{"formula": "N2H4 on the (110) surface of molybdenum precovered with 4.5 N(CH3)2 species per nm²", "case": "cell cross-section 1.12 nm^2", "xc": "rev-vdW-DF2", "remark": "the layer rearranges into a higher form than its reference, and a lower one may exist", "shortest N–Mo bond length between adsorbate and surface [angstrom]": 2.30, "r_max(N–H), adsorbate-internal bonds [angstrom]": 1.03, "r(N–N) within the adsorbate [angstrom]": 1.45}